First-principles data

compound & case & theory & remark & result \\
\hline
second transition state in the aqueous cleavage of the Si-C bond of SiF3-CH2OH (a cluster model of a low-k film, as made or after a plasma) by HF & 3 further explicit waters, etchant at 1 mol/L, associative path; at this point: Si-O forms, Si-C breaks and 3 H transfers & ωB97M-V/SMD//B3LYP-D4 & - & Wiberg bond order (WBO) of the silicon–carbon bond to the leaving group 0.40; IAO atomic charge at the Si centre 2.03 e; intrinsic atomic orbital (IAO) charge of the departing carbon -0.42 e; Wiberg index for the partially formed Si-O bond 0.04 \\
beryllium-doped HfO₂ in the polar Pca2_1 phase, Be on 3.12% of cation sites with compensating V_O on 1.56% of O sites & (001) film at +2% biaxial strain, one quasi-random Hf31BeO63 cell, uniform polarization reversal through the tetragonal structure & DFT-LDA & not checked against measurements; the tetragonal structure is no minimum here, so the path may pass by others & relative energy of the reversed state (initial state = 0, dopants not redistributed) 2.6 meV per formula unit; spontaneous polarisation along c, taken as half the switched charge 46.9 μC/cm2 \\
bixbyite Y₂O₃ & F–N complex (F_{O}–N_{O}), charge +1, spin 1/2, about C1 symmetry, nucleus: Y with 5 O at 2.21 to 2.32 Å and 1 N at 2.48 Å, 2.48 Å from the atom with the most spin & PBEsol on HSE06 geometries & the isotropic part lacks core polarization & ⁸⁹Y Fermi contact coupling a_iso -10.6 MHz; A_dip(⁸⁹Y) (A∥ = A_iso + 2A_dip) -6.49 MHz \\
the reaction NH3* → NH2* + H* on Al/Ni-terminated NiAl(110) precovered with 6.4 NH per nm² & 0.94 nm² cell & r2SCAN+rVV10//rev-vdW-DF2 & the same calculation in rev-vdW-DF2 missed its lab check on clean surfaces' barriers; the surface itself rearranges & activation barrier relative to the adsorbed reactant 0.94 eV \\
SiH2(NEt2)2 adsorbed on bare β-Ga2O3(010) & coverage 0.49 per nm², reacted: split into SiC8H21N2 (on Ga and O) and H (on Ga), 1 Si-H bond opened & r2SCAN+rVV10 & not checked against measurements; the surface is metastable, as it has a lower form; other products may be lower & energy change on reactive adsorption of the gas-phase molecule (negative if exothermic) -3.89 eV \\
gaseous Sb(CF3)Cl2 & name: dichloro(trifluoromethyl)antimony & G0W0@ωB97X-D3(BJ)//ωB97X-D3(BJ) & not checked against measurements & binding energy of occupied level 2 counted down from the HOMO, degenerate levels counted once 12.0 eV; binding energy of occupied level 3 counted down from the HOMO, degenerate levels counted once 12.1 eV; binding energy of occupied level 4 counted down from the HOMO, degenerate levels counted once 12.3 eV; binding energy of occupied level 5 counted down from the HOMO, degenerate levels counted once 13.1 eV; binding energy of occupied level 6 counted down from the HOMO, degenerate levels counted once 13.4 eV; binding energy of occupied level 7 counted down from the HOMO, degenerate levels counted once 14.1 eV \\
amorphous In-Ga-Zn-O (In:Ga:Zn = 1:4:1) & In atom (bonded to 5 O at 2.05 to 2.19 Å), defect-free, quenched sample 7 & HSE06 on r2SCAN geometries & such values missed their lab check, which had only other elements; a learned potential made the glass & ¹¹⁵In NQCC (C_Q) -145 MHz \\
AlH₂I(ads) on Ni₂Al₃(101̄1) with Al termination & - & detailed balance with unit sticking on rev-vdW-DF2 & this method missed its lab check on binding energies & log10(kd/s⁻¹) for desorption at 200 °C -9.2; log10(kd/s⁻¹) for desorption at 300 °C -4.7; log10(kd/s⁻¹) for desorption at 400 °C -1.5 \\